a rutile cell of 8 TiO<sub>2</sub> formula units with 2 Ti replaced with Sc and 1 O atom removed (lowest arrangement found, (110) film clamped to the lattice of IrO2, space group Imm2, the ideal rutile cell's axes a ≤ b) was studied in PBEsol on r2SCAN+rVV10 geometries (remark: not checked against measurements; for one orientation of the dopants), where its average oxygen Born charge along a equals -2.69 e, its average Z*<sub>bb</sub>(O) equals -2.69 e and its mean Born effective charge Z*<sub>cc</sub> of O equals -3.05 e.
Within PBEsol on r2SCAN+rVV10 geometries, a superlattice of alternating (111) layers of perovskite SrTiO<sub>3</sub> and CaZrO<sub>3</sub> (1 and 1 cation planes in turn, stress-free, space group Pc, pseudocubic axes a ≤ b ≤ c) (remark: not checked against measurements) is found to have an average oxygen Born charge along a of -2.95 e, an average Z*<sub>bb</sub>(O) of -2.96 e and a mean Born effective charge Z*<sub>cc</sub> of O of -2.96 e.